Calculated properties

## α-cristobalite SiO2(101) surface with 4.9 single silanol groups per nm², C atom (in C4H10AlO3; bonded to 3 H and C) of the adsorbed product of the step O-AlEt2* + O3 → O-AlEt(CH2CH2-OOOH)* (earlier: AlEt3 monomer binds at O-H and loses Et as C2H6), coverage 0.61 per nm²
r2SCAN ΔSCF on r2SCAN+rVV10 geometries results
remark: not checked against measurements; the product may have lower forms
C 1s chemical shift ΔEb against C with 3 H and one C as neighbours in a free triethylaluminium (TEAl) molecule: -0.31 eV
ΔEi of the C 1s level w.r.t. C bonded to 3 H and C in gaseous AlEt3: 0.25 eV
screening contribution to the C 1s CLS with respect to C bonded to 3 H and C in AlEt3(g): -0.56 eV